DFT results

[GGA-PBE] GaZn2Ni3(110) (P4/mmm, No. 123), 5.9 Å film: γ_surf = 1.37 J/m^2
[PET-OMat-S (machine-learned potential)] half-Heusler PtMnSb(110), 8.8 Å film: γ_surf = 0.98 J/m^2